First-principles data

According to PBEsol, monoclinic Sn6SeTe5 (C2/m) has a theoretical band gap of 0.0 eV. According to PBEsol, cubic FeSrO3 has a near-Fermi-level density of states (DOS, window half-width ≈ 0.2 eV) of 0.220 states/eV per atom, a near-EF spin polarization of -30.81 % and a maximum local spin moment of 2.713 μB. In the lab, it shows an ordered moment of 2.7 μB (cubic perovskite, for Fe, 77 K, stoichiometric, helical order). According to PET-OMat-S (machine-learned potential), orthorhombic Ag2SrSiS4 (I222) has a formation enthalpy of -0.9 eV/atom. According to PBEsol, cubic CdIr7 (Fm-3m) has a bulk modulus K of 334 GPa. According to HSE06, rhombohedral Sn3Mg2S3Se2 (R-3m) has a theoretical band gap of 0.5 eV. According to PET-OMat-S (machine-learned potential), CdO (F-43m) has a directionally averaged lattice thermal conductivity κL at 300 K of 20.94 W/mK and a direction-averaged lattice contribution to the thermal conductivity at 300 K with every element isotopically pure of 21.96 W/mK. According to HISS, Pd3Au (I4/mmm) (at 8 GPa) (remark: doubtful: it relaxed to a cell whose proportions differ from the given one's by over 8%) has an average volume per atom of 15 Å³ per atom. At the evGW0@PBEsol level, RbScO2 (I-42d) shows a theoretical band gap of 5.3 eV. At the PET-OMat-S (machine-learned potential) level, cubic InRhZrMg (F-43m) shows a formation enthalpy of -0.4 eV/atom. According to HSE06, trigonal TlScGeCl6 (P312) has a theoretical band gap of 4.2 eV. According to PBEsol+DMFT, tetragonal NiIrGe4 (P4/mmm) has a largest long-lived d-shell local moment in the paramagnetic state of 0.042 μB, an instantaneous d-shell moment (maximum over sites) of 0.985 μB and a QP mass enhancement of 1.053. At the HSE06 level, hexagonal AuAgY2Te (P-6m2) (pressure: 3 GPa) (remark: without LO-TO splitting) shows a highest-frequency Γ mode without LO–TO splitting of 202 cm^-1.